P6422 TaSi2(10-10) on Fd-3m TiW(100) [bcc (100)]; r²SCAN+rVV10; work of separation 4.73 J m-2; shortest interfacial contact distance 2.40 Å; CPD 0.770 eV